Simulation summary

Q: What does ωB97X-D3(BJ) give for the transition state of the gas-phase protolysis MoCl3F2 + HF → MoCl2F3 + HCl (doublet path)?
A: The interatomic distance R(Mo-Cl) of the cleaving bond is 2.57 angstrom, the Mo–Cl Mayer BO (bond being broken) is 0.58, the interatomic distance R(H-F) of the cleaving bond is 1.29 angstrom, the H–F Mayer BO (bond being broken) is 0.30, the r(Mo–F) for the bond being formed is 2.05 angstrom and the Mayer bond order of the developing molybdenum–fluorine bond is 0.51.

Task: estimate the ωB97X-V result for the transition state of the gas-phase ligand exchange MoHCl4 + SiH4 → MoH2Cl3 + SiH3Cl (doublet path).
Answer: interatomic distance R(Mo-Cl) of the cleaving bond 2.44 angstrom, Mo–Cl Mayer BO (bond being broken) 0.72, interatomic distance R(Si-H) of the cleaving bond 1.77 angstrom, Si–H Mayer BO (bond being broken) 0.32, r(Mo–H) for the bond being formed 1.71 angstrom and Mayer bond order of the developing molybdenum–hydrogen bond 0.58

Task: estimate the ωB97X-D3(BJ) result for the reactant complex of the gas-phase abstraction Mo((CH3)3CN)2Cl2 + CH3 → Mo((CH3)3CN)2Cl + CH3Cl (total electron spin 1/2).
Answer: Mo-Cl bond length (bond that breaks during the reaction) 2.31 angstrom, MBO of the Mo–Cl bond that breaks in the reaction 0.94, distance between the C and Cl atoms that become bonded in the reaction 3.24 angstrom and bond order (Mayer) of the C–Cl bond formed on going from reactants to products 0.00

Q: What does ωB97X-D3(BJ) give for the transition state of the gas-phase ligand exchange MoOCl4 + In(CH3)3 → MoO(CH3)Cl3 + In(CH3)2Cl (singlet path)?
A: The interatomic distance R(Mo-Cl) of the cleaving bond is 2.44 angstrom, the Mo–Cl Mayer BO (bond being broken) is 0.79, the interatomic distance R(In-C) of the cleaving bond is 2.25 angstrom, the In–C Mayer BO (bond being broken) is 0.62, the r(Mo–C) for the bond being formed is 2.71 angstrom and the Mayer bond order of the developing molybdenum–carbon bond is 0.42.

Task: estimate the ωB97X-D3(BJ) result for the gas-phase protolysis MoOCl3F + HF → MoOCl2F2 + HCl.
Answer: d(Mo-Cl) for the reacting bond of reactant 1 2.26 angstrom, Mo–Cl Mayer bond order in the first reactant (reacting bond) 1.12, Hirshfeld atomic charge on molybdenum in reactant 1 0.89 e, reacting H-F bond distance in reactant 2 0.93 angstrom and MBO of the reacting H–F bond in reactant 2 0.97

Q: What does ωB97X-D3(BJ) give for the gas-phase adduct of MoCl3F with HF preceding protonolysis to MoCl2F2 and HCl (spin multiplicity 3)?
A: The Mo-Cl bond length (bond that breaks during the reaction) is 2.27 angstrom, the MBO of the Mo–Cl bond that breaks in the reaction is 1.01, the H-F bond length (bond that breaks during the reaction) is 0.94 angstrom, the MBO of the H–F bond that breaks in the reaction is 0.91, the distance between the Mo and F atoms that become bonded in the reaction is 2.41 angstrom and the bond order (Mayer) of the Mo–F bond formed on going from reactants to products is 0.19.

Task: estimate the ωB97X-D3(BJ) result for the gas-phase insertion pathway from MoOCl4 + SiHCl to MoO(SiHCl2)Cl3.
Answer: d(Mo-Cl) for the reacting bond of reactant 1 2.27 angstrom, Mo–Cl Mayer bond order in the first reactant (reacting bond) 1.09 and Hirshfeld atomic charge on molybdenum in reactant 1 0.82 e

Task: estimate the ωB97X-D3(BJ) result for the gas-phase chlorination of allyl(dicarbonyl)cyclopentadienylmolybdenum by TiCl4, giving dicarbonylchlorido(cyclopentadienyl)molybdenum and Ti(CH2CHCH2)Cl3.
Answer: Mo-Cl bond length in the first product (bond formed by the reaction) 2.31 angstrom, Mo-Cl Mayer BO (bond formed, product 1) 0.99, q_Hirshfeld(Mo) in product 1 0.41 e, d(Ti–C) of the new bond in the second product 2.15 angstrom, Mayer's bond order for the new titanium-carbon bond in the second-listed product 1.73 and Hirshfeld charge on Ti in the second product 0.38 e